DFT results

orthorhombic WVN2 in #44; r2SCAN; density of states within about 0.4 eV of the Fermi energy 0.491 states/eV per atom
Re3MoO12 in P4/mmm, neutral O vacancy (site 5 of 5), 32-atom cell; r2SCAN; density of states within about 0.4 eV of the Fermi energy 0.254 states/eV per atom
orthorhombic WTaN2 in #25, Cl_N center (next to 4 Ta and 2 W), 1 in 16; PBE; density of states within about 0.4 eV of the Fermi energy 0.400 states/eV per atom
tetragonal Co2ThSi2 in #139, Al_Si center, 1 in 10; PBEsol; density of states within about 0.4 eV of the Fermi energy 0.778 states/eV per atom; M_tot per cell 3.966 μ_B; maximum local spin moment 0.425 μ_B
YNi2B2C in I4/mmm; r2SCAN+rVV10; density of states within about 0.4 eV of the Fermi energy 0.374 states/eV per atom
rhombohedral RuTi in #166; LDA; density of states within about 0.4 eV of the Fermi energy 0.289 states/eV per atom
tetragonal Re2WO9 in #123; PBE; density of states within about 0.4 eV of the Fermi energy 0.157 states/eV per atom
monoclinic MoTi3Zr2N6 in #8; PBE; density of states within about 0.4 eV of the Fermi energy 0.412 states/eV per atom
Ni3Fe in Cmmm, Cu substituting for Ni (next to 2 Fe and 10 Ni), 8.33% Cu; PBEsol; density of states within about 0.4 eV of the Fermi energy 1.054 states/eV per atom; DOS spin polarization near EF -57.47 %; M_tot per cell 17.05 μ_B; maximum local spin moment 2.622 μ_B
geversite (platinum diantimonide); SCAN; density of states within about 0.4 eV of the Fermi energy 0.143 states/eV per atom
triclinic ordered Hf0.5Ti0.5VO4 in #1; PBE; density of states within about 0.4 eV of the Fermi energy 0.323 states/eV per atom; DOS spin polarization near EF 96.05 %; maximum local spin moment 0.986 μ_B
Al3GaN2As2 in Cmm2; r2SCAN+rVV10; density of states within about 0.4 eV of the Fermi energy 0.124 states/eV per atom